Simulation summary

At the r²SCAN level, Ir3MnZn2 in Cmmm, No. 65 shows a stiffness coefficient c11 of 393 GPa, a stiffness coefficient c12 of 115 GPa, a stiffness coefficient c13 of 190 GPa, a stiffness coefficient c22 of 399 GPa, a stiffness coefficient c23 of 183 GPa and a stiffness coefficient c33 of 326 GPa. According to r²SCAN, P2Sc6SiTe3 in C2/m, No. 12 has a stiffness coefficient c44 of 72.9 GPa, a stiffness coefficient c55 of 49.5 GPa, a stiffness coefficient c66 of 43.9 GPa, a stiffness coefficient c15 of 13.6 GPa, a stiffness coefficient c25 of -7.5 GPa and a stiffness coefficient c35 of -5.9 GPa. According to r²SCAN, BaO5Tm2Zn in Pnma, No. 62 has a stiffness coefficient c44 of 61.2 GPa, a stiffness coefficient c55 of 101 GPa and a stiffness coefficient c66 of 45.6 GPa. According to r²SCAN, AgAl2Au2Cu2 in C2/m, No. 12 has a stiffness coefficient c44 of 47.7 GPa, a stiffness coefficient c55 of 61.5 GPa, a stiffness coefficient c66 of 61.9 GPa, a stiffness coefficient c15 of 15.2 GPa, a stiffness coefficient c25 of 11.7 GPa and a stiffness coefficient c35 of -14.9 GPa. According to r²SCAN, YbO(OH) in P21/m has a stiffness coefficient c44 of 50.0 GPa, a stiffness coefficient c55 of 64.0 GPa, a stiffness coefficient c66 of 90.8 GPa, a stiffness coefficient c15 of 5.8 GPa, a stiffness coefficient c25 of 9.7 GPa and a stiffness coefficient c35 of -13.3 GPa. According to r²SCAN, Mg8Pd2Rh in Immm, No. 71 has a stiffness coefficient c11 of 104 GPa, a stiffness coefficient c12 of 53.7 GPa, a stiffness coefficient c13 of 61.7 GPa, a stiffness coefficient c22 of 92.5 GPa, a stiffness coefficient c23 of 57.7 GPa and a stiffness coefficient c33 of 87.2 GPa. At the r2SCAN+rVV10 level, Ag2CdSSnTe3 in Cm, No. 8 shows a stiffness coefficient c46 of -0.3 GPa. At the r²SCAN level, InN3Ti4 in P6_3/mmc, No. 194 shows a stiffness coefficient c11 of 412 GPa, a stiffness coefficient c12 of 103 GPa, a stiffness coefficient c13 of 111 GPa, a stiffness coefficient c33 of 359 GPa and a stiffness coefficient c44 of 139 GPa. At the r²SCAN level, SrCaAg in Cmcm shows a stiffness coefficient c44 of 15.0 GPa, a stiffness coefficient c55 of 9.5 GPa and a stiffness coefficient c66 of 12.8 GPa. At the r2SCAN+U+rVV10 level, C6H10CoN2O8 in C2/c shows a stiffness coefficient c44 of 3.7 GPa, a stiffness coefficient c55 of 21.2 GPa, a stiffness coefficient c66 of 8.1 GPa, a stiffness coefficient c15 of 8.8 GPa, a stiffness coefficient c25 of -4.6 GPa and a stiffness coefficient c35 of 24.5 GPa. According to r²SCAN, LaTiY in P4/nmm, No. 129 has a stiffness coefficient c11 of 82.3 GPa, a stiffness coefficient c12 of 23.4 GPa, a stiffness coefficient c13 of 26.8 GPa, a stiffness coefficient c33 of 58.5 GPa, a stiffness coefficient c44 of 29.9 GPa and a stiffness coefficient c66 of 27.9 GPa. At the r2SCAN+rVV10 level, Au2SbSr2 in Immm, No. 71 shows a stiffness coefficient c44 of 10.1 GPa, a stiffness coefficient c55 of 30.9 GPa and a stiffness coefficient c66 of 24.6 GPa. At the r²SCAN level, BaLaPd2Sn4 in Amm2, No. 38 shows a stiffness coefficient c44 of 29.2 GPa, a stiffness coefficient c55 of 37.6 GPa and a stiffness coefficient c66 of 30.1 GPa. At the r2SCAN+rVV10 level, C9H13N5S2 in P-1, No. 2 shows a stiffness coefficient c11 of 43.9 GPa, a stiffness coefficient c12 of 8.3 GPa, a stiffness coefficient c13 of 15.4 GPa, a stiffness coefficient c22 of 24.3 GPa, a stiffness coefficient c23 of 6.4 GPa and a stiffness coefficient c33 of 21.0 GPa. At the r²SCAN level, Au2RhTa in Pmma, No. 51 shows a stiffness coefficient c44 of 69.9 GPa, a stiffness coefficient c55 of 34.0 GPa and a stiffness coefficient c66 of 56.5 GPa. At the r²SCAN level, Bi6O16P2Ti in C2, No. 5 shows a stiffness coefficient c46 of -0.4 GPa. According to r²SCAN, Al2GeSnSr3 in Imm2, No. 44 has a stiffness coefficient c11 of 103 GPa, a stiffness coefficient c12 of 16.6 GPa, a stiffness coefficient c13 of 20.8 GPa, a stiffness coefficient c22 of 70.7 GPa, a stiffness coefficient c23 of 20.4 GPa and a stiffness coefficient c33 of 88.1 GPa. According to r²SCAN, B6Nb3Ta2 in Cmmm, No. 65 has a stiffness coefficient c44 of 246 GPa, a stiffness coefficient c55 of 260 GPa and a stiffness coefficient c66 of 209 GPa. According to r²SCAN, Cu3GeMg2 in P6_3/mmc, No. 194 has a stiffness coefficient c11 of 193 GPa, a stiffness coefficient c12 of 61.1 GPa, a stiffness coefficient c13 of 54.8 GPa, a stiffness coefficient c33 of 204 GPa and a stiffness coefficient c44 of 56.2 GPa. According to r²SCAN, Heusler Ru2TiSn in Fm-3m has a stiffness coefficient c11 of 391 GPa, a stiffness coefficient c12 of 142 GPa and a stiffness coefficient c44 of 122 GPa. According to r2SCAN+rVV10, AgCdSb in F-43m, No. 216 has a stiffness coefficient c11 of 80.5 GPa, a stiffness coefficient c12 of 67.9 GPa and a stiffness coefficient c44 of 17.3 GPa. According to r2SCAN+rVV10, CsMnSe2 in C2/c, No. 15 has a stiffness coefficient c11 of 26.6 GPa, a stiffness coefficient c12 of 11.2 GPa, a stiffness coefficient c13 of 11.8 GPa, a stiffness coefficient c22 of 22.5 GPa, a stiffness coefficient c23 of 7.1 GPa and a stiffness coefficient c33 of 38.8 GPa. At the r2SCAN+rVV10 level, ordered YSb0.2As0.8 in I4/m, No. 87 shows a stiffness coefficient c11 of 173 GPa, a stiffness coefficient c12 of 40.1 GPa, a stiffness coefficient c13 of 24.4 GPa, a stiffness coefficient c33 of 186 GPa, a stiffness coefficient c44 of 39.9 GPa and a stiffness coefficient c66 of 55.4 GPa. At the r2SCAN+rVV10 level, C14H6Dy2K2O18 in P-1, No. 2 shows a stiffness coefficient c45 of -1.3 GPa, a stiffness coefficient c46 of 6.5 GPa and a stiffness coefficient c56 of 3.1 GPa.